## the reaction Cu(hfac)(cod)* → Cu(hfac)* + cod* on Al-terminated θ-CuAl2(001) precovered with 3.8 C2H5 per nm², 1.83 nm² cell, cod: 1,5-cyclooctadiene, hfac: hexafluoroacetylacetonate
rev-vdW-DF2 results
remark: the surface itself rearranges; the layer rearranges into a higher form than its reference, and a lower one may exist; further bonds break past the saddle
transition-state Cu–C bond length for the bond being broken: 2.73 Å
magnitude of the imaginary frequency at the transition state in the rigid-slab approximation: 39 cm^-1
net charge on the adsorbate at the saddle point (Bader partitioning): -2.49 e
zero-point energy correction to the forward activation energy: -0.03 eV